Computed values

r²SCAN+rVV10 predicts that Bi2Sn3S8 [C2/m] has a hole effective mass m_h* at 12° to the [101] axis of 0.27 mₑ, a hole mass 22° off the c-axis of 1.1 mₑ and a m_h* along b of 2.0 mₑ.
DFT-r2SCAN gives Y8Ge5Te [I-4] a Bader volume averaged over Y sites of 17.4 Å3, a Bader volume averaged over Ge sites of 35.2 Å3 and a Bader volume averaged over Te sites of 38.2 Å3.